DFT results

* CuAgSi4P6 [Cm]: r2SCANh mixing energy relative to CuSi2P3 and AgSi2P3 in the Imm2 structure 9.580 meV/atom